Simulation summary

formula; space group; functional; Fe 3d orbital occupancy per atom; normalized first moment of the occupied Fe 3d projected density of states about E_F [eV]; Rh 4d orbital occupancy per atom; normalized first moment of the occupied Rh 4d projected density of states about E_F [eV]
Fe5Rh; C2/m; r2SCAN meta-GGA; 6.7; -2.54; 8.4; -3.02